{"formula": "Au/Al(111) (single adatom, 3% biaxial tensile strain)", "xc": "r²SCAN+rVV10", "remark": "not checked against measurements", "hopping diffusion barrier in the easiest direction [eV]": 0.108, "barrier for exchange with a surface atom [eV]": 0.427}
{"formula": "a single Bi adatom on Au(111)", "xc": "r²SCAN+rVV10", "remark": "this method missed its lab check on barriers", "hopping diffusion barrier in the easiest direction [eV]": 0.180}
{"formula": "a single Os adatom on bare θ-TaN(0001), ending in Ta", "xc": "r²SCAN+rVV10", "remark": "this method missed its lab check on barriers; the program warned about an electronic state; the slab's magnetism may be an artefact", "hopping diffusion barrier in the easiest direction [eV]": 0.469}
{"formula": "Y_1 on Pt(100)", "xc": "r²SCAN+rVV10", "remark": "this method missed its lab check on barriers", "hopping diffusion barrier in the easiest direction [eV]": 0.887, "barrier for exchange with a surface atom [eV]": 0.880}
{"formula": "isolated Ta adatom on Cu(110) under 1.5% biaxial compressive strain", "xc": "r²SCAN+rVV10", "remark": "not checked against measurements; the adatom is metastable, as it's lower once it enters or rearranges the surface; it may sink or react before it hops; the adatom is partly embedded, or the surface buckles under it", "hopping diffusion barrier in the easiest direction [eV]": 0.219, "hopping diffusion barrier in the second easiest direction [eV]": 2.363, "barrier for exchange with a surface atom [eV]": 0.032}
{"formula": "a single Ge adatom on Ru(10-10)", "xc": "RPBE", "remark": "the same calculation in r2SCAN+rVV10 missed its lab check on barriers; the program warned about an electronic state; the slab's magnetism may be an artefact", "hopping diffusion barrier in the easiest direction [eV]": 0.465, "hopping diffusion barrier in the second easiest direction [eV]": 0.985}
{"formula": "a single Ta adatom on Rh(100)", "xc": "PBEsol", "remark": "the same calculation in r2SCAN+rVV10 missed its lab check on barriers; the adatom is metastable, as it's lower once it enters or rearranges the surface", "hopping diffusion barrier in the easiest direction [eV]": 1.360, "barrier for exchange with a surface atom [eV]": 1.259}
{"formula": "single Fe adatom on monolayer h-BN", "xc": "PBEsol", "remark": "the same calculation in r2SCAN+rVV10 missed its lab check on barriers", "hopping diffusion barrier in the easiest direction [eV]": 0.087}